Simulation summary

crystal	space group	case	functional	bulk modulus B [GPa]
Ca2IrO4	I4/mmm, No. 139	-	DFT (r2SCAN)	165
Sc3Pt2In	P4/mmm, No. 123	-	PET-OMat-S (machine-learned potential)	100
Ti3Co4Ag	R-3m, No. 166	at the lattice parameters of Ti3Co4Cu	DFT (r2SCAN)	242
CaAl2P2	R-3m, No. 166	-	PET-OMAD-S (machine-learned potential)	68
ordered Bi2Te1.5S1.5	Cm, No. 8	-	PET-OMAD-S+D3(BJ) (machine-learned potential)	40
HfZr2Ni4Ge2Si2	Immm	-	DFT-PBEsol	178
CrAgNi2	F222	-	MACE-MPA-0 (machine-learned potential)	127
La3Zn4Si2	P-62m, No. 189	at the lattice parameters of Sc3Zn4Si2	DFT-PBEsol	180
Au4Pb	I4/mmm, No. 139	-	PET-OMat-S (machine-learned potential)	60
TiVCr	Imma, No. 74	-	DFT-PBEsol	176
ordered Ga0.5Al0.5P0.75Sb0.25	Cm, No. 8	-	DFT (r2SCAN)	78
La3Ga4	Immm, No. 71	-	MACE-MPA-0 (machine-learned potential)	44